Simulation summary

| Formula | System | Method | Remark | Result |
|---|---|---|---|---|
| amorphous InGaZnO4 of low density (4.75 g/cm³) | In atom (bonded to 5 O; 3.66 Å from the defect) at interstitial H (charge -1; as a hydroxyl; nearest metals Zn at 2.4 Å, In at 2.7 Å, In at 2.8 Å, Zn at 2.9 Å and In at 2.9 Å) | r2SCAN meta-GGA | such values missed their lab check, which had only other elements; a learned potential made the glass; metals trap two of the electrons, and in HSE06 such forms are almost never as stable as charge +1; includes a lasting rearrangement of the glass | quadrupole coupling C_Q of ¹¹⁵In 220 MHz; field-gradient asymmetry η 0.49 |
| amorphous In-Ga-Zn oxide (In:Ga:Zn = 5:1:3) | In atom (bonded to 5 O; 3.14 Å from the defect) at an O vacancy holding two H (charge +2; as one H on metal and a hydroxyl; the missing O was bonded to 3 In and 1 Zn; nearest metals In at 2.1 Å, In at 2.1 Å, In at 2.6 Å, Zn at 2.7 Å and In at 3.6 Å) | HSE06 on r2SCAN geometries | such values missed their lab check, which had only other elements; a learned potential made the glass; includes a lasting rearrangement of the glass | quadrupole coupling C_Q of ¹¹⁵In -217 MHz |
| a-InGaZnO (In:Ga:Zn = 2:1:1) | In atom (bonded to 6 O at 2.14 to 2.34 Å), sample 6, generated by quenching, no defect introduced | LAK on r2SCAN geometries | such values missed their lab check, which had only other elements; a learned potential made the glass | quadrupole coupling C_Q of ¹¹⁵In 169 MHz |
| amorphous In-Zn-O with In:Zn = 1:2 | In atom (bonded to 6 O; 2.82 Å from the defect) at interstitial H (charge +1; as a hydroxyl; nearest metals Zn at 2.3 Å, In at 2.6 Å, In at 2.8 Å, In at 2.9 Å and Zn at 3.2 Å) | r2SCAN meta-GGA | such values missed their lab check, which had only other elements; a learned potential made the glass | quadrupole coupling C_Q of ¹¹⁵In 197 MHz; field-gradient asymmetry η 0.31 |
| a-InGaZnO (In:Ga:Zn = 3:1:1) | In atom (bonded to 6 O at 2.06 to 2.45 Å), sample 1, generated by quenching, no defect introduced | r2SCAN meta-GGA | such values missed their lab check, which had only other elements; a learned potential made the glass | quadrupole coupling C_Q of ¹¹⁵In 64 MHz; field-gradient asymmetry η 0.40 |
| a-InGaZnO (In:Ga:Zn = 5:1:6) | In atom (bonded to 6 O at 2.12 to 2.26 Å), sample 2, generated by quenching, no defect introduced | LAK on r2SCAN geometries | such values missed their lab check, which had only other elements; a learned potential made the glass | quadrupole coupling C_Q of ¹¹⁵In -110 MHz |
| amorphous In-Ga-O with In:Ga = 3:1 | In atom (with a share of the trapped electrons; neighbours O at 2.10, 2.13, 2.21 and 2.21 Å; nearest metal In at 3.11 Å; 4.67 Å from the defect) at interstitial H (charge -1; as a hydroxyl; nearest metals In at 2.5 Å, In at 2.5 Å, In at 2.8 Å, In at 3.0 Å and In at 3.1 Å) | LAK on r2SCAN geometries | such values missed their lab check, which had only other elements; a learned potential made the glass; it may ionize in a larger cell; metals trap two of the electrons, and in HSE06 such forms are almost never as stable as charge +1; includes a lasting rearrangement of the glass | quadrupole coupling C_Q of ¹¹⁵In 179 MHz; field-gradient asymmetry η 0.56 |
| amorphous In-Zn-O with In:Zn = 1:1 | In atom (bonded to 5 O; to 6 O without the defect; 2.56 Å from the defect) at an O vacancy holding one H (charge +1; as H on metal; the missing O was bonded to 3 In and 1 Zn; nearest metals Zn at 1.9 Å, In at 2.2 Å, In at 2.6 Å, In at 2.7 Å and Zn at 2.7 Å) | LAK on r2SCAN geometries | such values missed their lab check, which had only other elements; a learned potential made the glass; the sign means little, as η is near 1 | quadrupole coupling C_Q of ¹¹⁵In -157 MHz |
| amorphous In-Ga-O with In:Ga = 2:1 | In atom (with a share of the trapped electrons; neighbours O at 2.10, 2.14, 2.16 and 2.32 Å; nearest metal In at 2.79 Å; 2.38 Å from the defect) at interstitial H (charge -1; as a hydroxyl; nearest metals Ga at 2.4 Å, In at 2.4 Å, Ga at 2.4 Å, In at 2.7 Å and Ga at 2.7 Å) | LAK on r2SCAN geometries | such values missed their lab check, which had only other elements; a learned potential made the glass; the structure isn't a minimum in HSE06; metals trap two of the electrons, and in HSE06 such forms are almost never as stable as charge +1 | quadrupole coupling C_Q of ¹¹⁵In 370 MHz; field-gradient asymmetry η 0.34 |
| a-InGaZnO (In:Ga:Zn = 10:1:1) | In atom (bonded to 6 O at 2.09 to 2.37 Å), sample 1, generated by quenching, no defect introduced | r2SCAN with semicore states | such values missed their lab check, which had only other elements; a learned potential made the glass | quadrupole coupling C_Q of ¹¹⁵In -232 MHz |
| amorphous In-Zn-O with In:Zn = 2:1 | In atom (bonded to 5 O at 2.05 to 2.20 Å), sample 1, generated by quenching, no defect introduced | LAK on r2SCAN geometries | such values missed their lab check, which had only other elements; a learned potential made the glass | quadrupole coupling C_Q of ¹¹⁵In -211 MHz |
| a-InGaZnO (In:Ga:Zn = 3:1:2) | In atom (bonded to 6 O at 2.14 to 2.38 Å), sample 7, generated by quenching, no defect introduced | r2SCAN with semicore states | such values missed their lab check, which had only other elements; a learned potential made the glass | quadrupole coupling C_Q of ¹¹⁵In -143 MHz |
| amorphous In-Ga-Zn oxide (In:Ga:Zn = 4:2:3) | In atom (neighbours O at 2.07, 2.12, 2.18 and 2.19 Å; H at 1.78 Å; nearest metal Zn at 3.20 Å; 1.78 Å from the defect) at interstitial H (charge -1; as H on metal; nearest metals In at 1.8 Å, Zn at 1.8 Å, Ga at 2.8 Å, In at 2.9 Å and Zn at 3.0 Å) | r2SCAN meta-GGA | such values missed their lab check, which had only other elements; a learned potential made the glass; usually not the lowest form at this charge; the sign means little, as η is near 1 | quadrupole coupling C_Q of ¹¹⁵In -216 MHz; field-gradient asymmetry η 0.96 |
| a-InGaZnO (In:Ga:Zn = 1:2:1) | In atom (bonded to 6 O; 3.78 Å from the defect) at an O vacancy holding one H (charge +1; as H on metal; the missing O was bonded to 1 In, 2 Ga and 1 Zn; nearest metals Ga at 1.8 Å, In at 2.0 Å, Ga at 2.5 Å, Zn at 2.6 Å and Ga at 3.7 Å) | LAK on r2SCAN geometries | such values missed their lab check, which had only other elements; a learned potential made the glass | quadrupole coupling C_Q of ¹¹⁵In -409 MHz |
| In2O3 (amorphous) | In atom (bonded to 6 O at 2.11 to 2.30 Å), sample 3, generated by quenching, no defect introduced | r2SCAN with semicore states | such values missed their lab check, which had only other elements; a learned potential made the glass; the sign means little, as η is near 1 | quadrupole coupling C_Q of ¹¹⁵In -167 MHz |
| amorphous In-Ga-O with In:Ga = 1:2 | In atom (bonded to 5 O; 2.18 Å from the defect) at an O vacancy (charge +2; the missing O was bonded to 4 In; nearest metals In at 2.0 Å, In at 2.2 Å, In at 2.5 Å, Ga at 3.2 Å and In at 3.5 Å) | LAK on r2SCAN geometries | such values missed their lab check, which had only other elements; a learned potential made the glass; includes a lasting rearrangement of the glass | quadrupole coupling C_Q of ¹¹⁵In -301 MHz |
| a-InGaZnO (In:Ga:Zn = 2:1:2) | In atom (with a share of the trapped electrons; neighbours O at 2.09, 2.15, 2.26 and 2.35 Å; nearest metal In at 2.81 Å; 2.55 Å from the defect) at interstitial H (charge -1; as a hydroxyl; nearest metals Zn at 2.3 Å, Zn at 2.4 Å, In at 2.5 Å, In at 2.7 Å and In at 3.3 Å) | r2SCAN meta-GGA | such values missed their lab check, which had only other elements; a learned potential made the glass; metals trap two of the electrons, and in HSE06 such forms are almost never as stable as charge +1; includes a lasting rearrangement of the glass; the sign means little, as η is near 1 | quadrupole coupling C_Q of ¹¹⁵In 216 MHz; field-gradient asymmetry η 0.91 |
| amorphous In-Ga-O with In:Ga = 1:1 | In atom (bonded to 6 O at 2.09 to 2.32 Å), sample 1, generated by quenching, no defect introduced | r2SCAN with semicore states | such values missed their lab check, which had only other elements; a learned potential made the glass | quadrupole coupling C_Q of ¹¹⁵In 274 MHz |
| amorphous In-Zn-O with In:Zn = 5:1 | In atom (bonded to 6 O at 2.10 to 2.36 Å), sample 1, generated by quenching, no defect introduced | r2SCAN with semicore states | such values missed their lab check, which had only other elements; a learned potential made the glass | quadrupole coupling C_Q of ¹¹⁵In 209 MHz |